C (Fd-3m), interstitial B, charge -1, no free-carrier scattering, 1e20 defects/cm³ by r2SCAN + T-matrix and Boltzmann transport (remark: this method missed its lab check on dopants that give free carriers) => average defect scattering rate of 4 THz phonons from the force-constant difference alone 0.29 ns⁻¹, average defect scattering rate of 6 THz phonons from the force-constant difference alone 1.8 ns⁻¹, average defect scattering rate of 8 THz phonons from the force-constant difference alone 7.7 ns⁻¹, average defect scattering rate of 12 THz phonons from the force-constant difference alone 170 ns⁻¹, average defect scattering rate of 16 THz phonons from the force-constant difference alone 130 ns⁻¹, average defect scattering rate of 24 THz phonons from the force-constant difference alone 130 ns⁻¹
(111)-oriented silicon in which every top surface atom carries one H atom, etch step (*Si)3Si• + XeF2(g) → (*Si)3SiF + XeF(g) (the dangling bond taking F from XeF2), 1.15 nm² supercell by HSE06-D3(BJ)//r2SCAN+rVV10 (remark: its k-points omit Γ, so the gap may be too wide) => calculated electronic band gap of the thin slab prior to the step, with surface states included 1.49 eV, highest occupied level of the slab relative to the vacuum level before reaction -5.30 eV, energy of the lowest unoccupied state of the initial slab, referenced to vacuum -3.80 eV
dissociation of adsorbed Al(C₂H₅)Cl into adsorbed AlCl and C₂H₅ on the Al-terminated RuAl(100) surface by harmonic transition-state theory on r2SCAN+rVV10//rev-vdW-DF2 (remark: the same calculation in rev-vdW-DF2 missed its lab check on barriers) => log10 kf(200 °C) in s⁻¹ 2.7, log10 kf(300 °C) in s⁻¹ 4.4, log10 kf(400 °C) in s⁻¹ 5.7, log10 kb (s⁻¹ per site, unit coverages) at 300 °C 9.6
CH₃ on Ni(111), 0.85 nm² surface supercell by rev-vdW-DF2 (remark: the surface itself rearranges; a forced packing, past saturation) => surface work function at 11.8 adsorbates/nm² 4.28 eV, average Bader charge per adsorbate at a coverage of 11.8 nm⁻² -0.26 e
SiCl₄(ads) → SiCl₃(ads) + Cl(ads) on Si-terminated Mo₅Si₃(110) by rev-vdW-DF2 => d(Si–Cl) at the transition state for the bond being cleaved 2.23 Å, abs(ν_imag) at the TS, rigid slab 80 cm⁻¹, total net Bader charge of the adsorbed species in the TS geometry -0.29 e, ZPE difference between transition state and initial state -0.02 eV
H₂O on an otherwise clean Ir(111) surface, adsorbed without dissociation, 0.98/nm² by r2SCAN+rVV10 => net charge of the adsorbed species by Bader partitioning 0.09 e, ΔΦ_ads -0.61 eV
β-gallium oxide, interstitial C atom, spin-polarized, total moment 0 μB at charge state +2 and 1 μB at charge state +1 by HISS (remark: one charge is never the lowest (negative U); such values missed their lab check) => vertical photoionisation energy for electron release from charge state +1 2.56 eV
bare Ru(0001) vs. methylated a-SiO₂ as a SiOCH model (2.8 nm⁻² Si-CH₃, 1.4 nm⁻² OH), initial uptake of (2,4-dimethylpentadienyl)(ethylcyclopentadienyl)ruthenium after the inhibitor trimethoxy(propyl)silane (100 Pa; a layer with a one-molecule gap in each cell wherever it stays), at 10 Pa precursor by transition-state theory on optB88-vdW//r2SCAN+rVV10 (no better than guessing on published processes) (remark: r2SCAN+rVV10 missed its lab check on sticking probabilities; first steps on ideal surfaces, not a film's selectivity; one patch of a glass that a learned potential made; the limits are for a further step that takes 1 s or no time; the slab may have a lower form; this approach missed its lab check on selectivity; uptake on SiOCH may be too low) => lower limit of log10 of the uptake-rate ratio Ru(0001)/SiOCH at 150 °C 7.4, upper limit of log10(R_Ru(0001)/R_SiOCH) for uptake at 150 °C 8.9
PH adsorbed on the (010) surface of NiSi with mixed Ni/Si termination (lattice parameters b < a < c) by rev-vdW-DF2 => net charge of the adsorbed species by Bader analysis -0.85 e, Δφ on adsorption at 1.16 nm² per adsorbate -0.21 eV, highest harmonic vibrational frequency of the adsorbate 2242 cm⁻¹
a-InGaZnO₄, Ga atom (bonded to 4 O; 2.86 Å from the defect) at interstitial H (charge +1; as a hydroxyl; nearest metals Ga at 2.5 Å, Ga at 2.6 Å, In at 2.6 Å, Ga at 2.9 Å and Zn at 3.1 Å) by r²SCAN (remark: such values missed their lab check; a learned potential made the glass) => ⁷¹Ga NMR quadrupolar coupling parameter C_Q -10.8 MHz, electric-field-gradient (EFG) asymmetry η 0.59
Br atom loss from gaseous FeBr₂(CO) to form FeBr(CO) by CCSD(T)//ωB97X-D3(BJ) (remark: not checked against measurements) => D_0 3.00 eV
amorphous In-Ga-Zn-O (In:Ga:Zn = 2:2:1), O atom (neighbours Ga at 1.84 Å (which has 4 O), In at 2.17 Å (6 O), In at 2.22 Å (6 O)), pristine, quenched model 3, 1 eV broadening, energies calibrated against the measured ZnO peak by r2SCAN with a full core hole (remark: such values missed their lab check; a learned potential made the glass) => O K-edge absorption threshold (taken at a cross-section of 0.25 Mb) 531.74 eV, intensity-weighted mean energy of the O K-edge absorption (528–548 eV) 538.05 eV, energy of the 1st of 2 peaks in the oxygen K-edge X-ray absorption spectrum 533.5 eV, hν at the 2nd of 2 O K-edge absorption maxima 536.8 eV
solid Ga2(C7H8NO)2(Me)4 (C7H8NO has SMILES CC([O-])c1ccccn1), molecular solid crystallizing in P2/c, primitive cell containing 2 formula units by rev-vdW-DF2 => mean bond length ⟨d(Ga–N)⟩ 2.284 Å, mean bond length ⟨d(Ga–O)⟩ 2.049 Å, mean bond length ⟨d(Ga–C)⟩ 1.990 Å, smallest intermolecular H–H separation 2.17 Å, smallest intermolecular C–C separation 3.34 Å, closest approach of carbon and hydrogen atoms in different molecules 2.86 Å
aqueous equilibrium [ReO3(OH)(H2O)] + Cl⁻ + H⁺ ⇌ [ReO3Cl(H2O)2] by LC-ωPBE-D3(BJ)/SMD//B3LYP-D4 with no outer waters and a literature proton hydration energy (remark: not checked against measurements, and ωB97M-V/SMD's mean absolute error on binding constants is 8.1 log units) => log_10 K (25 °C) 2.0
amorphous In-Ga-Zn-O (In:Ga:Zn = 1:3:2), Zn atom (neighbours O at 1.95, 1.97, 1.99 and 2.10 Å; nearest metal Zn at 3.11 Å; 4.13 Å from the defect) at interstitial H (charge 0; as H on metal; nearest metals Zn at 1.8 Å, Ga at 2.4 Å, Ga at 2.6 Å, Ga at 3.1 Å and Ga at 3.3 Å) by r²SCAN (remark: a learned potential made the glass; the isotropic part lacks core polarization; this form is never the stable one in HSE06) => ⁶⁷Zn isotropic hyperfine parameter A_iso -0.3 MHz, principal value of A(⁶⁷Zn) with the smallest magnitude -0.5 MHz, intermediate-magnitude principal value of the ⁶⁷Zn hyperfine tensor 1.4 MHz, principal ⁶⁷Zn hyperfine coupling constant of largest magnitude -1.7 MHz
the gas-phase addition OsO4 + H2O → OsO3(OH)2 by r2SCAN-D4//ωB97X-D3(BJ) (remark: not checked against measurements) => activation enthalpy at 298 K relative to the separated reactants on the singlet surface 93.4 kJ/mol